Crystal & Symmetry & measured & Functional & Result \\
\hline
high-temperature clinoenstatite (MgSiO3) & C2/c & MgSiO3 (orthopyroxene, Pbca): density 3.198 g/cm³ & r2SCAN meta-GGA & calculated density 3.10 g/cm3; formation energy ΔE$_{cp}$ relative to the most competing phases 7 meV per atom; E$_{coh}$ per atom 6.04 eV/atom \\
BiRhRuO$_{6}$ & Pc & - & r2SCAN+rVV10 & calculated density 8.17 g/cm3; formation energy ΔE$_{cp}$ relative to the most competing phases 13 meV per atom; E$_{coh}$ per atom 4.73 eV/atom; DOS at E$_{F}$ 0.16 per eV per atom \\
ZnGa$_{2}$HfS$_{6}$ & C2/c & - & r2SCAN+rVV10 & calculated density 4.68 g/cm3; formation energy ΔE$_{cp}$ relative to the most competing phases 123 meV per atom; E$_{coh}$ per atom 4.33 eV/atom \\
YPtAuCd & F$\bar{4}$3m & - & r2SCAN+rVV10 & calculated density 12.53 g/cm3; E$_{coh}$ per atom 4.69 eV/atom; DOS at E$_{F}$ 0.431 per eV per atom \\